First-principles data

KEuPSe4 [Pnma] by r2SCAN+rVV10 shifted to the HSE06 gap -> refractive index in the long-wavelength limit 2.35, ε_inf 5.51, refractive index at 589 nm 2.21, Δn(λ → ∞) 0.176, Δn at 589 nm 0.168, direct optical absorption onset E_onset at 1 μm⁻¹ 1.64 eV
Na2Ca3PaSe6 [C2/m] by r2SCAN+rVV10 shifted to the HSE06 gap -> refractive index in the long-wavelength limit 2.21, ε_inf 4.89, refractive index at 589 nm 2.31, Δn(λ → ∞) 0.037, Δn at 589 nm 0.049, direct optical absorption onset E_onset at 1 μm⁻¹ 2.39 eV
ZnBe2Cl6 [C2/c] by r2SCAN shifted to the HSE06 gap -> refractive index in the long-wavelength limit 1.69, ε_inf 2.87, refractive index at 589 nm 1.71, Δn(λ → ∞) 0.014, Δn at 589 nm 0.014, Abbe's number 50
actinium aluminum chromium oxide (Ac₃Al₂CrO₉) [P3̄m1] by r2SCAN+U shifted to the HSE06 gap -> refractive index in the long-wavelength limit 2.01, ε_inf 4.05, refractive index at 589 nm 2.04, Δn(λ → ∞) 0.001, Δn at 589 nm 0.001, Abbe's number 55
gadolinium lutetium sulfide (GdLu₃S₆) [P2₁/m] by r2SCAN shifted to the HSE06 gap -> refractive index in the long-wavelength limit 2.54, ε_inf 6.45, refractive index at 589 nm 2.72, Δn(λ → ∞) 0.025, Δn at 589 nm 0.037, direct optical absorption onset E_onset at 1 μm⁻¹ 2.51 eV
Ca₄Ti₃SnSi₄O₂₀ [P1̄] by r2SCAN shifted to the HSE06 gap -> refractive index in the long-wavelength limit 1.88, ε_inf 3.53, refractive index at 589 nm 1.92, Δn(λ → ∞) 0.117, Δn at 589 nm 0.132, Abbe's number 33
CsInCl2 [C2/m] by r2SCAN+rVV10 shifted to the HSE06 gap -> refractive index in the long-wavelength limit 1.90, ε_inf 3.62, refractive index at 589 nm 1.99, Δn(λ → ∞) 0.044, Δn at 589 nm 0.064, Abbe's number 14
strontium yttrium bismuth oxide (Sr₂YBiO₆) [Fm3̄m] by r2SCAN shifted to the HSE06 gap -> refractive index in the long-wavelength limit 1.94, ε_inf 3.76, refractive index at 589 nm 1.98, Abbe's number 31, direct optical absorption onset E_onset at 1 μm⁻¹ 4.82 eV, theoretical offset of the absorption onset above the band gap 0.76 eV
rubidium lithium rhodium fluoride (Rb₂LiRhF₆) [Fm3̄m] by r2SCAN shifted to the HSE06 gap -> refractive index in the long-wavelength limit 1.58, ε_inf 2.49, refractive index at 589 nm 1.59, Abbe's number 63, direct optical absorption onset E_onset at 1 μm⁻¹ 4.64 eV, theoretical offset of the absorption onset above the band gap 0.24 eV
barium magnesium phosphide (Ba₂Mg₂P₃) [C2/m] by r2SCAN+rVV10 shifted to the HSE06 gap -> refractive index in the long-wavelength limit 2.83, ε_inf 8.01, refractive index at 589 nm 3.38, Δn(λ → ∞) 0.092, Δn at 589 nm 0.475, direct optical absorption onset E_onset at 1 μm⁻¹ 1.07 eV
RbGeSbTe3 [P21/m] by r2SCAN+rVV10 shifted to the HSE06 gap -> refractive index in the long-wavelength limit 3.64, ε_inf 13.3, refractive index at 589 nm 3.79, Δn(λ → ∞) 0.970, Δn at 589 nm 0.522, direct optical absorption onset E_onset at 1 μm⁻¹ 1.32 eV
potassium lithium mercury chloride (KLiHg₂Cl₆) [R3̄] by r2SCAN+rVV10 shifted to the HSE06 gap -> refractive index in the long-wavelength limit 1.79, ε_inf 3.20, refractive index at 589 nm 1.83, Δn(λ → ∞) 0.048, Δn at 589 nm 0.057, Abbe's number 26